compound & symmetry & functional & remark & conduction-band effective mass [m_e] \\
\hline
Cs2Be2Br5Cl & Cm & r2SCAN & - & 0.37 \\
Al2B2P3Sb & R3m & r2SCAN & - & 0.36 \\
Mg₂CdZn₂S₅ & I4̄m2 & LDA & - & 0.19 \\
Sn₄PbTe₅ & I4 & HSE06 & - & 0.13 \\
Pb₂CdSnTe₄ & R3m & HSE06 & - & 0.13 \\
Ca2MgTe3 & P-3m1 & LDA & - & 0.38 \\
RbCs₂P & Fm3̄m & LDA & doubtful: the gap is so narrow that the bands may be inverted & 0.14 \\
Tl₂AlH₅ & P4/mmm & r2SCAN & - & 0.26 \\
Ca2MgTeO6 & C2/m & r²SCAN+D3(BJ)-ATM & - & 0.55 \\
SnGeO3 & R3 & r2SCAN & - & 1.05 \\
CsMgAgS2 & Cmme & PBEsol & - & 0.41 \\
SrCu₂SiSe₂Te₂ & C2 & r2SCAN & - & 0.43 \\